Calculated properties

[r²SCAN] hexagonal OZr, under uniaxial strain of +1.6% in the [1-100] direction, other dimensions fixed: average distance from each atom to its closest neighbor = 2.191 Å, distance from oxygen to the closest atom in its first coordination shell = 2.147 Å, d_max from O to its first coordination shell = 2.280 Å
[r²SCAN] Cu2Ir2Ni (R-3m), at the lattice parameters of Ir2Cu2Pd: average distance from each atom to its closest neighbor = 2.608 Å, avg. NN distance at the Ni site (12 neighbors) = 2.624 Å
[r²SCAN] LiNbO2 (P63/mmc), under uniaxial strain of +3% in the [11-20] direction, other dimensions fixed: average distance from each atom to its closest neighbor = 2.104 Å, distance from oxygen to the closest atom in its first coordination shell = 2.096 Å, d_max from O to its first coordination shell = 2.159 Å
[GGA-PBEsol] LaScSe2 (R-3m), at the lattice parameters of YScSe2: average distance from each atom to its closest neighbor = 2.715 Å, avg. NN distance at the La site (6 neighbors) = 2.906 Å
[r²SCAN] theta-Al2O3, under uniaxial strain of +2.4% in the [100] direction, other dimensions fixed: average distance from each atom to its closest neighbor = 1.794 Å, distance from aluminum to the closest atom in its first coordination shell = 1.761 Å, d_max from Al to its first coordination shell = 2.006 Å
[r²SCAN] BaCaCs2Se4Zn (Cm), +3% (010) biaxial strain, out-of-plane dimension fixed: average distance from each atom to its closest neighbor = 2.929 Å, distance from calcium to the closest atom in its first coordination shell = 2.783 Å, d_max from Ca to its first coordination shell = 2.814 Å
[r²SCAN] O2Se (Fdd2) (remark: doubtful: two programs disagree under PBEsol): average distance from each atom to its closest neighbor = 1.688 Å
[r²SCAN] SrPdAl3 (I4mm), +1.12% shear strain between [001] and [110]: average distance from each atom to its closest neighbor = 2.687 Å, distance from aluminum to the closest atom in its first coordination shell = 2.537 Å, d_max from Al to its first coordination shell = 3.089 Å
[r²SCAN] GeO2 (Pna21), +0.5% [100] uniaxial strain (remark: doubtful: two programs disagree under PBEsol): average distance from each atom to its closest neighbor = 1.742 Å, distance from oxygen to the closest atom in its first coordination shell = 1.742 Å, d_max from O to its first coordination shell = 1.748 Å
[r²SCAN] C4CoHgN4SSe3 (P1), at the lattice parameters of CdHgC4N4Se3S: average distance from each atom to its closest neighbor = 1.496 Å, avg. NN distance at the Co site (4 neighbors) = 1.932 Å
[HSE] Sr2PbO4-type Cd2O4Sn, sheared by +3.6% between the [001] and [010] axes: average distance from each atom to its closest neighbor = 2.120 Å, distance from tin to the closest atom in its first coordination shell = 2.046 Å, d_max from Sn to its first coordination shell = 2.104 Å
[GGA-PBEsol] AlAs3Ga7N5 (P3m1), -4.5% (0001) biaxial strain, out-of-plane dimension fixed: average distance from each atom to its closest neighbor = 1.997 Å, distance from aluminum to the closest atom in its first coordination shell = 1.972 Å, d_max from Al to its first coordination shell = 1.974 Å
[r²SCAN] GaVZr (I4/mmm), at the lattice parameters of ZrVSn: average distance from each atom to its closest neighbor = 2.784 Å, avg. NN distance at the Ga site (9 neighbors) = 2.834 Å
[r²SCAN] Bi2NaO6Sc (R3), +3% (0001) biaxial strain, out-of-plane dimension fixed: average distance from each atom to its closest neighbor = 2.182 Å, distance from bismuth to the closest atom in its first coordination shell = 2.129 Å, d_max from Bi to its first coordination shell = 2.436 Å
[r²SCAN] B8 MgTe, sheared by +3% between the [1-100] and [11-20] axes: average distance from each atom to its closest neighbor = 2.951 Å, distance from magnesium to the closest atom in its first coordination shell = 2.951 Å, d_max from Mg to its first coordination shell = 2.999 Å
[r²SCAN] Pd2Ti (I4/mmm), under uniaxial strain of -3% in the [001] direction, other dimensions fixed: average distance from each atom to its closest neighbor = 2.658 Å, distance from palladium to the closest atom in its first coordination shell = 2.658 Å, d_max from Pd to its first coordination shell = 3.247 Å
[r²SCAN] Ti6HfAl (P-6m2), +1% biaxial strain in the (0001) plane, other dimensions held: average distance from each atom to its closest neighbor = 2.903 Å, distance from aluminum to the closest atom in its first coordination shell = 2.896 Å, d_max from Al to its first coordination shell = 2.984 Å
[GGA-PBEsol] AuBO2 (C2/m), at the lattice parameters of AgBO2: average distance from each atom to its closest neighbor = 1.637 Å, avg. NN distance at the Au site (2 neighbors) = 2.127 Å
[r²SCAN] NaAgCdGeO4 (I-4), on the lattice of NaAgCdPbO4: average distance from each atom to its closest neighbor = 2.021 Å, avg. NN distance at the Ge site (4 neighbors) = 1.796 Å
[r²SCAN] Ge5SSe2Te2 (R3m), +2% (0001) biaxial strain, out-of-plane dimension fixed: average distance from each atom to its closest neighbor = 2.707 Å, distance from tellurium to the closest atom in its first coordination shell = 2.792 Å, d_max from Te to its first coordination shell = 3.339 Å
[HSE] SiGe3O8 (P-4), +2.4% biaxial strain in the (001) plane, other dimensions held: average distance from each atom to its closest neighbor = 1.690 Å, distance from silicon to the closest atom in its first coordination shell = 1.624 Å, d_max from Si to its first coordination shell = 1.624 Å
[r²SCAN] Ag2As3CuSr3 (R32), -3% (10-10) biaxial strain, out-of-plane dimension fixed: average distance from each atom to its closest neighbor = 2.687 Å, distance from arsenic to the closest atom in its first coordination shell = 2.359 Å, d_max from As to its first coordination shell = 2.576 Å
[r2SCAN+D3(BJ)] Ge3S5Se (P3m1), at the lattice parameters of Pt3SeS5: average distance from each atom to its closest neighbor = 2.456 Å, avg. NN distance at the Ge site (6 neighbors) = 2.461 Å
[r²SCAN] magnetite (Fe3O4) (Fd-3m), +3% uniaxial strain along [001], other dimensions held: average distance from each atom to its closest neighbor = 1.980 Å, distance from iron to the closest atom in its first coordination shell = 1.943 Å, d_max from Fe to its first coordination shell = 2.102 Å